With r2SCAN, we obtain for the point defect Ag_Al in sapphire (alumina) (spin-polarized, total moment 2 μB at charge state 0 and 1 μB at charge state -1) (remark: such values missed their lab check) a ΔE_rel at q = 0, initial geometry q = -1 of 1.04 eV, a Huang–Rhys factor on the q = 0 potential energy surface, starting from the q = -1 structure of 19, an effective mode energy in charge state 0, one-dimensional 0/-1 configuration coordinate of 43 meV, a ΔE_rel at q = -1, initial geometry q = 0 of 1.13 eV, a Huang–Rhys factor on the q = -1 potential energy surface, starting from the q = 0 structure of 21 and an effective mode energy in charge state -1, one-dimensional 0/-1 configuration coordinate of 43 meV.

With LAK on r2SCAN geometries, we obtain for GaAlAs2 (P-4m2) with a substitutional Mg concentration of 6.8×10²⁰/cm³ (6.25% of Ga lattice sites) (ordered alloy, periodic dopants in charge state q = 0, undoped lattice parameters from r2SCAN, w/o SOC) (remark: not checked against measurements) a doping-induced shift of the lowest level of the split conduction band edge of 0.033 eV, an unfolded spectral weight of the lowest component of the split conduction band minimum of 49 %, an energy of the second-lowest split conduction-band-edge level in the doped crystal relative to the undoped edge of 0.088 eV, an unfolded spectral weight of the second-lowest component of the split conduction band minimum of 29 %, a dopant-induced energy shift of the third-lowest level arising from conduction-band-edge splitting of 0.547 eV and a spectral weight of the third-lowest level of the split bottom of the conduction band of 11 %.

Calculations on Be-doped AlP (F-43m, 3.8×10²⁰ cm⁻³, 1.56% of Al sites substituted) (periodically doped with neutral impurities, r2SCAN cell parameters from before doping, excluding SOC) with HSE06 on r2SCAN geometries (remark: not checked against measurements) yield a ratio of doped to pristine band group velocity at the Fermi level, with supercell folding corrected for of 0.98, an unfolded spectral weight at the Fermi wave vector k_F of 93 %, a projection of the band onto Be atoms at the Fermi surface of 1.0 % and a replaced-atom character of the undoped band at the Fermi surface of 0.3 %.

With DD-RSH-CAM, we obtain for Co on Hf's site in HfZrO4 [Cmmm] (remark: this method missed its lab check on levels) an emission FWHM at 300 K for electron capture in charge state -1 of 0.76 eV.

Calculations on an In atom (neighbours O at 2.10, 2.13, 2.15, 2.17 and 2.21 Å; nearest metal In at 3.20 Å; 4.49 Å from the defect) at an O vacancy with one H 2.9 Å away (charge 0; as H on metal; the missing O was bonded to 3 In; the metals nearest to the vacant site are In at 2.1 Å, In at 2.5 Å, In at 2.6 Å, Ga at 2.7 Å and Ga at 3.1 Å) in amorphous In-Ga-Zn oxide (In:Ga:Zn = 2:1:3) with LAK on r2SCAN geometries (remark: not checked against measurements; a learned potential made the glass; the structure isn't a minimum in HSE06; it may ionize in a larger cell; the isotropic part lacks core polarization; this form is never the stable one in HSE06) yield a ¹¹⁵In Fermi contact hyperfine coupling of 114 MHz, a smallest-magnitude principal value of the ¹¹⁵In hyperfine tensor of 113 MHz, a ¹¹⁵In hyperfine interaction along the principal axis of second-strongest coupling of 114 MHz and a largest-magnitude principal value of the ¹¹⁵In hyperfine tensor of 115 MHz.

With HSE06, we obtain for the point defect Pb_Cd in cadmoselite (cadmium selenide) (remark: spin-orbit coupling matters here, and is left out) a (0/+) defect level above the top of the valence band of 0.67 eV and a (0/+) defect level below the bottom of the conduction band of 0.91 eV.

With PBEsol ΔSCF on r2SCAN geometries, we obtain for the Al_Ge-Si_Ge complex in α-quartz germanium dioxide [P3121] (charge -1, atom: Si with 4 O at 1.59 to 1.65 Å, part of the defect) (remark: such values missed their lab check; the frozen core may make Si's shifts 10 to 20% too large) a Si 2p core-level binding energy shift relative to substitutional Si on the Ge site in charge state 0 of -0.97 eV.

With r2SCAN, we obtain for SiO2 [P42/mnm] (rutile-type structure) a Bader atomic charge on Si, site with 6 O neighbours of 3.28 e and a Bader atomic charge on O, site with 3 Si neighbours of -1.64 e.

Calculations on wurtzite AlN with Ga on 12.5% of the cation sites and La on 12.5% of the cation sites (stress-free, one quasi-random Al36Ga6La6N48 cell, uniform polarization reversal through the layered hexagonal structure) with r2SCAN+rVV10 yield a V‡ per cation site of 22.53 Å3, a c/a ratio at the transition state of 1.327 and a theoretical bandgap (at the transition state) of 2.2 eV.

Calculations on a vanadium atom occupying a Si lattice site in sinoite (disilicon dinitride oxide) (spin-polarized, total moment 0 μB at charge state +1 and 1 μB at charge state 0) with HISS (remark: such barriers missed their lab check, and real ones can be far lower) yield a classical barrier for hole capture at charge state 0 (configuration-coordinate diagram) of 0.13 eV and a nonradiative hole capture barrier in the Marcus approximation, charge state 0 before capture of 0.12 eV.

Calculations on anatase TiO2(001) after O-to-Br exchange of 3.1 O atoms/nm² (2 Br per O removed), starting from the clean surface (surface area of 1.28 nm² per cell) with RPBE//r2SCAN+rVV10 (remark: a rebuilt layer, which a real surface needn't reach; the starting surface has a lower form) yield a shift of the vacuum level from the unmodified surface, relative to the potential deep in the slab of 1.19 eV.

With HSE06 on r2SCAN geometries, we obtain for a Zn atom (neighbours O at 1.93, 1.95 and 2.02 Å; H at 1.75 Å; nearest metal Zn at 2.67 Å; 1.75 Å from the defect) at an O vacancy with one H 3.3 Å away (charge 0; as H on metal; the missing O was bonded to 4 Zn; the metals nearest to the vacant site are In at 1.8 Å, Zn at 2.0 Å, Zn at 2.1 Å, In at 2.5 Å and Zn at 3.4 Å) in amorphous In-Zn oxide (In:Zn = 1:5) (remark: not checked against measurements; a learned potential made the glass; it may ionize in a larger cell; the isotropic part lacks core polarization; this form is never the stable one in HSE06) an isotropic ⁶⁷Zn hyperfine coupling constant of -10.5 MHz, a ⁶⁷Zn HFC tensor principal value of least magnitude of -7.9 MHz, an intermediate-magnitude principal component of the zinc-67 hyperfine interaction of -11.2 MHz and a largest-magnitude principal component of the zinc-67 hyperfine interaction of -12.4 MHz.

With HSE06 on r2SCAN geometries, we obtain for an O atom (bonded to 2 In and 2 Ga at 1.84 to 2.31 Å) in amorphous In-Ga oxide (In:Ga = 3:1) (defect-free, quenched sample 6) (remark: such values missed their lab check; a learned potential made the glass) a ¹⁷O quadrupole coupling C_Q (eQV_zz/h) of -2.21 MHz.

With r2SCAN (VASP), we obtain for Sc substituting for B at the (111) coherent twin boundary in boron arsenide [F-43m] (rotation twin, q = 0) a Q_Bader(Sc), site nearest the fault plane of 1.5 e, a closest scandium–arsenic contact at the position nearest the plane of the fault of 2.398 angstrom, a Sc off-site displacement (site nearest the fault plane) of 1.03 angstrom, a Q_Bader(Sc), far from the fault of 1.5 e, a smallest scandium–arsenic separation well away from the fault of 2.397 angstrom and an off-site shift Δr(Sc) at a site remote from the fault of 1.03 angstrom.

With HSE06, we obtain for Mg on Hf's site next to Sn on Hf's site in monoclinic HfO2 [P21/c] (in its lowest form at each charge) (remark: the pair may not be bound; not checked against measurements) a minimum eigenvalue of the elastic dipole tensor P(q = -4), electron chemical potential at the VBM (positive for a defect that expands the host) of 14.2 eV, a middle of the three eigenvalues of the elastic dipole P, charge state q = -4, Fermi level pinned at the VBM, P > 0 for expansion of 16.2 eV and a maximum principal elastic dipole, charge -4, E_F − E_VBM = 0 (positive for expansion) of 37.5 eV.

With r2SCAN on r2SCAN+rVV10 geometries, we obtain for Gd in place of Zr at the 180° domain wall on (100) in polar orthorhombic (Pca21) ZrO2 (with the tetragonal pattern kept and the polar layers in register, charge -1, defect at (0, 0, 0) of the non-polar parent's cell, one defect per 51 Å² of wall, wall moving with oxygen staying in its cation tetrahedron) (remark: not checked against measurements; the fixed cell favours places midway through a step; depends on the cell's width; no true barrier, as the top lies below an end in this method; uncorrected for its images' field, which can attract the wall) an energy barrier for the domain wall to step through the defect in the easier direction of -0.002 eV and a ΔE‡ of the domain-wall step through the defect, harder direction of -0.001 eV.

With rev-vdW-DF2, we obtain for the reaction Ru(acac)3* → Ru(CH3C(O)CHC(CH2)O)(acac)2* + H* on Ru(10-15) precovered with 4.1 CH3 per nm² (1.69 nm² cell, acac: acetylacetonate) (remark: this method missed its lab check on clean surfaces' barriers) an energy barrier for the surface reaction from the adsorbed initial state of 0.83 eV and a transition-state energy relative to that on the clean surface, both referenced to the gas phase of 2.79 eV.

With B3LYP-D4/C-PCM, we obtain for the wet-etch step in which aqueous HF2⁻ breaks the Hf-O bond of the HfO2 cluster model HfF3-OHf(OH)3 (3 additional explicit waters, etchant concentration 1 mol/L, via initial coordination of the entering group to the metal) (remark: this method missed its lab check; the metal has fewer neighbors than in many solids, so may react far more easily than its film; the metal may hold too few waters; ωB97M-V's barriers on metals are below measured ones; forms with a further bridge, which can be much lower, were left out) a ΔG at 25 °C from the lower to the upper of the two points defining the ωB97M-V barrier of 65.8 kJ mol⁻¹.

Calculations on a V_N–H pair near the Si3N4/Al0.25Ga0.75N heterointerface on the polar faces (1.2 Å into amorphous Si3N4 from interface 1 (metal-polar Al0.25Ga0.75N(0001)/Si3N4)) with HSE06 (remark: one site in one model; the passivant doesn't stay bonded at the defect; its depth differs with its charge; not checked against measurements) yield a reaction energy ΔE of passivation by atom exchange with H2 molecules, for a Fermi level in the middle of the Al0.25Ga0.75N band gap (ΔE < 0 if exothermic) of -0.43 eV.

Calculations on a zero-bias MIM junction of FE Hf0.5Zr0.5O2(001) (Pca2_1) with Mo(110) on both sides (8 cation planes thick, ordered alloy, bcc Mo strained to fit the film, single domain, polarization counted from cubic fluorite, with Ge in place of all the outermost cations at its top interface, polarized away from the top interface, at the interface that the polarization points toward) with r2SCAN+rVV10 (remark: not checked against measurements; an interface reacted; the film became distorted at an interface; the film reconstructed here) yield an out-of-plane separation Δz between the film's outermost cations and the electrode's terminating plane of 2.62 angstrom, a buckling Δz of the first electrode plane of 0.32 angstrom, a net charge of the nearer electrode half by Bader partitioning, normalised to interface area of 0.58 e/nm², a mean Bader charge q_Bader of the film's outermost O of -1.26 e and a Δz_max of the film's O beyond its outermost cations of 1.10 angstrom.

Calculations on subsurface interstitial Cl under the Si-terminated C49-TiSi2(021) surface (axes a < c < b, 1.2 Cl atoms/nm², most stable site 2.37 to 4.73 Å deep) with rev-vdW-DF2 (remark: the real surface would probably be partly covered by its own adatoms; metastable, as a structure with a displaced host atom lies over 1 eV lower) yield a lowest of the three vibrational frequencies of Cl (host atoms fixed) of 315 1/cm, a wavenumber ν̃ of the second highest of three localised chlorine vibrations in a static lattice of 367 1/cm and a largest of the three chlorine vibration frequencies in the rigid-lattice approximation of 406 1/cm.

Calculations on a vacant C site near the interface of SiO2 on 4H-SiC(1-100) (in 4H-SiC, d = 3.7 Å from interface 1, site CN = 4 (Si)) with HSE06 (remark: one site in one model; this method missed its lab check) yield a (+1/0) charge transition level above the VBM of amorphous SiO2 of 3.76 eV, a depth of the (+1/0) defect level below the conduction band edge of amorphous SiO2 of 3.71 eV, a (0/-1) charge transition level above the VBM of 4H-SiC of 2.73 eV, a 0/-1 transition level below the CBM of 4H-SiC of 0.40 eV, a (0/-1) charge transition level above the VBM of amorphous SiO2 of 4.89 eV and a depth of the (0/-1) defect level below the conduction band edge of amorphous SiO2 of 2.59 eV.

With HSE06 on r2SCAN geometries, we obtain for an H atom (neighbours Zn at 1.57 Å (which has 3 O), In at 2.25 Å (6 O); nearest O at 2.48 and 2.67 Å) at an O vacancy with one H 2.3 Å away (charge +1; as H on metal; the missing O was bonded to 1 In, 1 Ga and 2 Zn; the metals nearest to the vacant site are Ga at 2.0 Å, Zn at 2.2 Å, Zn at 2.4 Å, In at 3.0 Å and Ga at 3.1 Å) in amorphous InGaZnO4 (remark: such values missed their lab check, which had only other elements; a learned potential made the glass) a nuclear quadrupole coupling constant C_Q of ²H of 0.072 MHz and an electric-field-gradient (EFG) asymmetry η of 0.10.

With HSE06 on r2SCAN geometries, we obtain for a Zn atom (bonded to 4 O at 1.91 to 2.07 Å) in amorphous In-Zn oxide (In:Zn = 1:3) (defect-free, quenched sample 5) (remark: such values missed their lab check; a learned potential made the glass; the sign means little, as η is near 1) a ⁶⁷Zn quadrupole coupling constant (C_Q) of 13.5 MHz.